First-principles data

PBE+D3(BJ) run on monoclinic Bi₂Sb₂Se₃Te₃ [Cm, No. 8] finished: mean bond length at the Te site for 3-fold coordination = 3.056 Å